First-principles data

| Compound | Symmetry | System | Functional | Remark | Result |
|---|---|---|---|---|---|
| rhombohedral ordered Hf0.4Zr0.4Ti0.2N | R-3m, No. 166 | - | PBE | - | D(E) averaged from about 0.4 eV below to about 0.4 eV above E_F 0.353 states/eV per atom |
| monoclinic ordered PtS0.5Se1.5 | Pm, No. 6 | substitutional gallium on the platinum site (next to 2 S and 4 Se), 1 in 8 | LDA | - | D(E) averaged from about 0.4 eV below to about 0.4 eV above E_F 0.228 states/eV per atom |
| hexagonal NbMo3S8 | P-6m2, No. 187 | neutral sulfur vacancy (site 3 of 4), 36-atom cell | GFN1-xTB (tight binding) | doubtful: it relaxed to a cell whose proportions differ from the given one's by over 8% | D(E) averaged from about 0.4 eV below to about 0.4 eV above E_F 0.287 states/eV per atom |
| cubic Nb6InPb | Pm-3, No. 200 | - | PBEsol | - | D(E) averaged from about 0.4 eV below to about 0.4 eV above E_F 1.256 states/eV per atom; frequency of the highest optical mode at Γ in the computed cell 198.9 1/cm; mixing energy relative to Nb3Pb and Nb3In in the Pm-3n structure 2.271 meV atom⁻¹ |
| Ta3Co3Ge2Si | P-62m | - | PBEsol | doubtful: the average over energy may be far from the value at the Fermi level itself, and can even change the other way | D(E) averaged from about 0.4 eV below to about 0.4 eV above E_F 0.769 states/eV per atom |
| R8 Ge | - | - | LDA | - | D(E) averaged from about 0.4 eV below to about 0.4 eV above E_F 0.153 states/eV per atom |
| monoclinic YNbSi4 | C2, No. 5 | - | PBEsol | doubtful: the average over energy may be far from the value at the Fermi level itself, and can even change the other way | D(E) averaged from about 0.4 eV below to about 0.4 eV above E_F 0.276 states/eV per atom |
| Fe2NiB3 | Cmcm | - | PBEsol | - | D(E) averaged from about 0.4 eV below to about 0.4 eV above E_F 0.594 states/eV per atom; spin polarization near the Fermi level -30.27 %; maximum spin magnetic moment on a single atom 1.197 μB |